First-principles data

crystal; system; theory; result
monoclinic P21/c HfO₂; εxx = εyy = +1% referred to the polar phase's (001) plane, this phase's own lowest-energy orientation; r²SCAN+rVV10; "⟨Z*⟩ of Hf 5.13 e; ⟨Z*⟩ of O -2.57 e"
polar orthorhombic (Pca21) Hf₀.₅Zr₀.₅O₂; (011) film, equibiaxial strain +1%, one SQS realization, cell contents Hf₁₆Zr₁₆O₆₄; r²SCAN+rVV10; "⟨Z*⟩ of Hf 5.24 e; ⟨Z*⟩ of Zr 5.33 e; ⟨Z*⟩ of O -2.64 e"